Calculated properties

Formula	Space group	Method	Shortest distance between two atoms [Å]
monoclinic scandium sesquioxide	C2/m	PBEsol	1.990
Y2ScInN4	C2/m	PBEsol	2.293
monoclinic SnPb3Se2Te2	C2/m	PBEsol	3.012
monoclinic CuSn4AuBi4	C2	PBE	2.794
monoclinic Ba2LaNbO6	C2/m	PBEsol	2.001
Cd2Hg3ZnTe6	Cm	LDA	2.611
Ag3O4	P21/c	PBE	2.058
Pb3Sn2S5	C2/m	r2SCAN	2.877